First-principles data

Crystal, Space group, Theory, Remark, net spin moment [Bohr magnetons per atom]
barium holmium gold oxide Ba2HoAuO6, No. 225, DFT (PBE), 4f moments left out, 0.00
cesium cobalt chloride CsCoCl4, No. 88, r2SCAN+U, -, 0.00
niobium(IV) bromide, No. 12, DFT (PBE), -, 0.00
Tl3VO4, I-42m, r2SCAN+rVV10, -, 0.00